AuCs (space group No. 221) was studied in PET-OMAD-S (machine-learned potential), where its bulk modulus equals 15 GPa.

Within PET-MAD-S 1.6 (machine-learned potential), Ga3NPAs (space group Imm2) is found to have a bulk modulus of 97 GPa.

Within PBE, ordered Sc0.5Ga0.5N (space group No. 156) (fixed ScInN2 cell) is found to have a mean distance to the nearest neighbour of 2.098 Å and a mean distance from the Ga site to its 4 nearest neighbours of 2.127 Å.

Within HSEsol, CaSnF4 (space group No. 4) is found to have a calculated smallest direct gap of 4.915 eV.